We ran PET-OMAD-S (machine-learned potential) on GaInSb2 (space group P3m1, trigonal) and found that its formation energy is -0.1 eV/atom.